F-bearing amorphous Al2O3, rearranged, recoil ejection of F from the surface, outermost F atom with 1 F-Al bond to the surface, recoil along the outward surface normal, 1.11 nm² cell, 0 K by r2SCAN meta-GGA (remark: a learned potential made the glass) -> F–Al internuclear separation for the bond holding it to the surface before the recoil is applied 1.65 angstrom, net Bader charge of the kicked fluorine atom prior to recoil -0.85 e, avg. Bader charge (bonded Al neighbors, pre-kick) 2.48 e